{"compound": "interstitial H at the Σ3 (112)[1-10] symmetric tilt grain boundary in diamond-cubic Si", "system": "charge 0, one solute atom per 1.45 nm²", "method": "PBEsol", "remark": "not checked against measurements", "E_seg at the most stable segregation site, relative to an interstitial site in bulk Si (negative if bound) [eV]": -0.34}